First-principles data

Q: What does scalar-relativistic r²SCAN give for a two-atom system of uncharged Be and Cd in free space (lowest unrestricted SCF solution located)?
A: The expectation value of S² (0.9 Å apart) is 2.01, the expectation value of S² (1 Å apart) is 2.01, the expectation value of S² (1.1 Å apart) is 2.01, the expectation value of S² (1.2 Å apart) is 2.01, the expectation value of S² (1.3 Å apart) is 2.01 and the expectation value of S² (1.4 Å apart) is 2.02.

Task: estimate the scalar-relativistic r²SCAN result for an isolated pair of neutral Ir and Bi atoms (lowest electronic state found, spin-unrestricted).
Answer: expectation value of S² (1.6 Å apart) 0.00, expectation value of S² (1.8 Å apart) 0.00, expectation value of S² (2 Å apart) 0.00, expectation value of S² (2.2 Å apart) 0.00 and expectation value of S² (2.4 Å apart) 2.14

Task: estimate the scalar-relativistic r²SCAN result for a two-atom system of uncharged Mg and Ni in free space (lowest unrestricted SCF solution located).
Answer: expectation value of S² (1.6 Å apart) 0.00, expectation value of S² (1.8 Å apart) 2.04, expectation value of S² (2 Å apart) 2.05 and expectation value of S² (2.2 Å apart) 2.05

Q: What does scalar-relativistic r²SCAN give for a two-atom system of uncharged Ag and La in free space (lowest unrestricted SCF solution located)?
A: The expectation value of S² (0.35 Å apart) is 2.01, the expectation value of S² (0.4 Å apart) is 2.01, the expectation value of S² (0.45 Å apart) is 2.01, the expectation value of S² (0.5 Å apart) is 2.01, the expectation value of S² (0.6 Å apart) is 3.02 and the expectation value of S² (0.7 Å apart) is 0.00.

Q: What does scalar-relativistic r²SCAN give for an isolated pair of neutral C and Zr atoms (lowest electronic state found, spin-unrestricted)?
A: The expectation value of S² (0.9 Å apart) is 2.00, the expectation value of S² (1 Å apart) is 2.00, the expectation value of S² (1.1 Å apart) is 0.21, the expectation value of S² (1.2 Å apart) is 0.00, the expectation value of S² (1.3 Å apart) is 0.00 and the expectation value of S² (1.4 Å apart) is 0.00.

Q: What does scalar-relativistic r²SCAN give for a two-atom system of uncharged Ba and Hg in free space (lowest unrestricted SCF solution located)?
A: The expectation value of S² (0.9 Å apart) is 2.01, the expectation value of S² (1 Å apart) is 2.02, the expectation value of S² (1.1 Å apart) is 2.02, the expectation value of S² (1.2 Å apart) is 2.02, the expectation value of S² (1.3 Å apart) is 2.02 and the expectation value of S² (1.4 Å apart) is 2.02.

Task: estimate the scalar-relativistic r²SCAN result for a two-atom system of uncharged Au and Tl in free space (lowest unrestricted SCF solution located).
Answer: expectation value of S² (0.45 Å apart) 2.01, expectation value of S² (0.5 Å apart) 1.00, expectation value of S² (0.6 Å apart) 2.01, expectation value of S² (0.7 Å apart) 2.01, expectation value of S² (0.8 Å apart) 2.01 and expectation value of S² (0.9 Å apart) 2.01

Task: estimate the scalar-relativistic r²SCAN result for a two-atom system of uncharged Rb and Bi in free space (lowest unrestricted SCF solution located).
Answer: expectation value of S² (0.35 Å apart) 2.01, expectation value of S² (0.4 Å apart) 1.16, expectation value of S² (0.45 Å apart) 12.01, expectation value of S² (0.5 Å apart) 12.01, expectation value of S² (0.6 Å apart) 6.01 and expectation value of S² (0.7 Å apart) 0.00

Q: What does scalar-relativistic r²SCAN give for a two-atom system of uncharged K and Sb in free space (lowest unrestricted SCF solution located)?
A: The expectation value of S² (0.6 Å apart) is 6.01, the expectation value of S² (0.7 Å apart) is 6.01, the expectation value of S² (0.8 Å apart) is 6.01, the expectation value of S² (0.9 Å apart) is 2.01, the expectation value of S² (1 Å apart) is 0.00 and the expectation value of S² (1.1 Å apart) is 0.00.

Q: What does scalar-relativistic r²SCAN give for a two-atom system of uncharged Fe and Rh in free space (lowest unrestricted SCF solution located)?
A: The expectation value of S² (1.2 Å apart) is 0.76, the expectation value of S² (1.3 Å apart) is 0.76, the expectation value of S² (1.4 Å apart) is 3.89, the expectation value of S² (1.5 Å apart) is 3.84, the expectation value of S² (1.6 Å apart) is 3.82 and the expectation value of S² (1.8 Å apart) is 8.81.

Q: What does scalar-relativistic r²SCAN give for a two-atom system of uncharged V and Sb in free space (lowest unrestricted SCF solution located)?
A: The expectation value of S² (2 Å apart) is 2.40, the expectation value of S² (2.2 Å apart) is 2.85 and the expectation value of S² (2.4 Å apart) is 3.27.

Task: estimate the scalar-relativistic r²SCAN result for a two-atom system of uncharged Ca and La in free space (lowest unrestricted SCF solution located).
Answer: expectation value of S² (0.25 Å apart) 0.76, expectation value of S² (0.3 Å apart) 0.76, expectation value of S² (0.35 Å apart) 3.76, expectation value of S² (0.4 Å apart) 1.76, expectation value of S² (0.45 Å apart) 1.76 and expectation value of S² (0.5 Å apart) 3.75